{"formula": "LiHg3", "sg": "P63/mmc", "case": "Ag substituting for Li, 1 in 6", "xc": "DFT (PBEsol)", "remark": "doubtful: it includes the strain energy of another functional's geometry", "substitution energy E_sub [eV]": 0.93}
{"formula": "D022 Ni3V(100)", "case": "film 7.0 angstroms in thickness", "xc": "DFT (PBEsol)", "average nearest-neighbor distance [Å]": 2.392, "distance between the top and bottom atomic planes of the slab [Å]": 5.203, "minimum interatomic distance [Å]": 2.372}
{"formula": "phosgenite-type Br2CO3Pb2", "case": "selenium-on-bromine substitution (13-fold site), 1-in-8 replacement", "xc": "DFT (PBEsol)", "length of lattice vector a [Å]": 8.282, "unit cell dimension c [Å]": 8.985, "mean dopant-site bond length (CN = 13) [Å]": 3.473, "change in average atomic volume [%]": -0.660}
{"formula": "In2O3(010)", "sg": "No. 60", "case": "film 11.1 angstroms in thickness", "xc": "DFT (PBEsol)", "E_vac − E_CBM [eV]": 6.14, "experiment": "In2O3 (Ia-3): electron affinity = 4.5 eV"}
{"formula": "w-BN(11-20)", "case": "film 10.2 angstroms in thickness", "xc": "DFT-LDA", "remark": "doubtful: it includes the strain energy of another functional's geometry", "E_surf [J/m^2]": 2.75}
{"formula": "Fe2SSe", "sg": "No. 99", "case": "ultrathin sheet, 2L", "xc": "DFT (PBE)", "remark": "doubtful", "DOS within ~0.2 eV of EF [states/eV per atom]": 0.629}
{"formula": "Ge2SSnTe2(010)", "sg": "No. 8", "case": "film 8.4 angstroms in thickness", "xc": "DFT-LDA", "calculated smallest direct gap [eV]": 0.949}
{"formula": "BiSbSeTe2", "sg": "No. 10", "case": "ultrathin sheet, 1-layer", "xc": "r2SCAN+D3(BJ)", "E_vac − E_CBM [eV]": 4.36}